Computed values

PBE0-D3(BJ) on r2SCAN+rVV10 geometries run on GeSe2 with an amorphous structure, reaction Ge-Se + HF → Ge-F + H-Se of one molecule with one Ge-Se bond, one representative site, d(Ge–Se) = 2.38 Å, ∠Ge–Se–Ge = 80°, attacked Ge bound to 4 Se, leaving Se to 2 Ge (remark: barely checked against measurements; a learned potential made the glass; probably about 0.2 eV too low, to judge by coupled cluster on molecules) finished: E(TS) − E(free molecule) − E(empty glass) = 1.10 eV, reaction barrier measured from the molecule's most stable state beside the bond = 1.39 eV
r2SCAN run on rutile titanium dioxide (P4_2/mnm, No. 136), complex formed by aluminum replacing titanium and interstitial hydrogen, charge 0, C1 symmetry, local vibrational mode: the highest of 2, mainly a stretch of O-H (remark: the perfect host has unstable modes in r2SCAN) finished: H→D isotope shift of the defect's harmonic vibrational frequency = -968.4 cm^-1, harmonic H/D frequency ratio with the defect's H replaced by D = 1.375, Δω_harm (¹⁶O → ¹⁸O at an O site 0.98 Å from the defect H) = -11.2 cm^-1